DFT results

## Ba1 Cr1 N4 Th1 (space group P21/m)
r²SCAN results
quadrupole coupling size (Cr): 15.6 MHz
highest NQR line (Cr): 7.78 MHz
field gradient Vzz (Th): 31.2 ×10²¹ V/m²
field gradient's asymmetry (Th): 0.70
quadrupole coupling size (Th): 2344 MHz
highest NQR line (Th): 652 MHz

## As1 Pd6 Sb2 (space group P-62m)
r²SCAN results
quadrupole coupling size (As): 28.3 MHz
highest NQR line (As): 14.1 MHz

## Cu1 In2 Pd5 (space group Pbam)
r²SCAN results
quadrupole coupling size (In): 26.7 MHz
highest NQR line (In): 4.41 MHz

## Cl8 Hf1 Li2 Sr1 (space group P-1)
r2SCAN+rVV10 results
quadrupole coupling size (Sr): 49.0 MHz
highest NQR line (Sr): 7.70 MHz
field gradient Vzz (Hf): 16.8 ×10²¹ V/m²
field gradient's asymmetry (Hf): 0.42
quadrupole coupling size (Hf): 1370 MHz
highest NQR line (Hf): 288 MHz

## Ga1 I4 Ti1 (space group C2/m)
r2SCAN+U+rVV10 results
quadrupole coupling size (Ti): 26.0 MHz
highest NQR line (Ti): 5.57 MHz

## Al2 B1 Fe2 Y1 (space group P4/mmm)
r²SCAN results
quadrupole coupling size (Al): 2.74 MHz
highest NQR line (Al): 0.823 MHz
field gradient Vzz (B): 1.30 ×10²¹ V/m²
field gradient's asymmetry (B): 0.04
quadrupole coupling size (B): 1.27 MHz
highest NQR line (B): 0.636 MHz

## KHoMo2O8 (space group Pbcn)
r²SCAN results
quadrupole coupling size (Mo): 4.64 MHz
highest NQR line (Mo): 1.35 MHz

## Zr2RuPtBi2 (space group I-42d)
r²SCAN results
quadrupole coupling size (Ru): 5.25 MHz
highest NQR line (Ru): 1.58 MHz
field gradient Vzz (Bi): -23.4 ×10²¹ V/m²
field gradient's asymmetry (Bi): 0.74
quadrupole coupling size (Bi): 239 MHz
highest NQR line (Bi): 38.0 MHz

## C11H10ClCuN3O2 (space group P-1)
r2SCAN+rVV10 results
quadrupole coupling size (Cl): 7.73 MHz
highest NQR line (Cl): 4.02 MHz

## Al1 Co1 Cu1 Se4 (space group P4122)
r²SCAN results
quadrupole coupling size (Co): 8.30 MHz
highest NQR line (Co): 1.73 MHz
field gradient Vzz (Al): -0.43 ×10²¹ V/m²
field gradient's asymmetry (Al): 0.53
quadrupole coupling size (Al): 1.52 MHz
highest NQR line (Al): 0.434 MHz

## C15H15N3OS (space group P-1)
r2SCAN+rVV10 results
quadrupole coupling size (S): 36.1 MHz
highest NQR line (S): 19.3 MHz

## Ti2Ga3Al (space group Cmmm)
r²SCAN results
quadrupole coupling size (Al): 11.3 MHz
highest NQR line (Al): 3.32 MHz